First-principles data

| Crystal | Symmetry | Theory | Result |
|---|---|---|---|
| tetragonal CePd2Ge2 | No. 139 | r²SCAN | reflectance (450 nm) 35 %; reflectance (550 nm) 49 %; reflectance (633 nm) 56 %; reflectance (650 nm) 58 % |
| trigonal LiMgPd2Al2 | No. 164 | r²SCAN | interband ε2 (3 eV) 12; interband ε2 (5 eV) 5.9 |
| Y2Au2In | P4/mbm | r²SCAN | states at the Fermi level 0.63 per eV per atom |
| monoclinic RhSbO4 | No. 14 | r²SCAN | elastic constant (C46) -54.7 GPa |